- Ag2InGaSe4 (I-4): PET-OMAD-S (machine-learned potential) enthalpy of formation -0.30 eV atom⁻¹
- BaSrMgGa2As4 (Cm): mBEEF (remark: doubtful: it includes the strain energy of another functional's geometry) enthalpy of formation -0.79 eV atom⁻¹
- Hf3ZrS2Se6 (P3m1): HSE06+D3(BJ) (remark: doubtful: it includes the strain energy of another functional's geometry) enthalpy of formation -1.61 eV atom⁻¹
- C12H4N2Te2 (P-1): PBEsol+D3(BJ) (remark: doubtful: it includes the strain energy of another functional's geometry) enthalpy of formation 0.41 eV atom⁻¹
- In2Al4P3Bi3 (P3m1): PET-OMAD-S (machine-learned potential) enthalpy of formation -0.08 eV atom⁻¹
- CaNi2AlGa (I-4m2): MACE-MPA-0 (machine-learned potential) enthalpy of formation -0.41 eV atom⁻¹
- WMo3S2Se6 (P3m1): HSE06 (remark: doubtful: it includes the strain energy of another functional's geometry) enthalpy of formation -0.75 eV atom⁻¹
- Hf3Sn (Pm-3m): r2SCAN enthalpy of formation -0.27 eV atom⁻¹
- Au2GaSn2 (Cmc2_1): HSE06 enthalpy of formation -0.11 eV atom⁻¹
- SnHg2STe2 (C2/m): PBEsol enthalpy of formation -0.17 eV atom⁻¹
- HfTi5Ga2O2 (Amm2): LAK (remark: doubtful: it includes the strain energy of another functional's geometry) enthalpy of formation -1.37 eV atom⁻¹
- MnVB6 (Cm): SOGGA enthalpy of formation -0.44 eV atom⁻¹
- SrNi2F8 (I422): PBE+U enthalpy of formation -2.46 eV atom⁻¹
- RhPtAl2 (Fm-3m): PBEsol enthalpy of formation -0.99 eV atom⁻¹
- Ir3PbB (R-3m): r2SCAN enthalpy of formation -0.02 eV atom⁻¹
- Y4S3O4 (Amm2): SCAN (remark: doubtful: it includes the strain energy of another functional's geometry) enthalpy of formation -3.25 eV atom⁻¹